{"formula": "gas-phase TS for protolytic formation of GeH3NHN(CH3)2 from GeH4 and (CH3)2NNH2 with release of H2", "case": "singlet pathway", "xc": "ωB97X-D3(BJ)", "H-H distance (forming bond) [Å]": 1.19, "H-H Mayer bond order (forming bond)": 0.48}